Simulation summary

formula & space group & case & functional & volume change [%] \\
\hline
Ta$_3$WB$_3$ & R3m & under 12 GPa & DFT (r2SCAN) & -4.347 \\
CuIn2Bi & R3m & at 3 GPa & DFT (r2SCAN) & -4.771 \\
MgHg$_2$Be$_2$Te$_5$ & R3m & under 4 GPa & DFT (r2SCAN) & -7.380 \\
Ge8SiC7 & P3m1 & at 2 GPa & r2SCAN+rVV10 & -3.041 \\
ThCr2Si2-type BaPd2As2 & I4/mmm & at 3 GPa & DFT-PBEsol & -3.419 \\
SeO2 & P42/mbc & at 4.5 GPa & r2SCAN+D3(BJ) & -10.22 \\
Ir$_{6}$WMoGe$_{8}$ & R3 & at a pressure of 8 GPa & DFT (r2SCAN) & -5.132 \\
La$_3$BiSe$_2$ & P-3m1 & under 1.5 GPa & DFT (r2SCAN) & -2.208 \\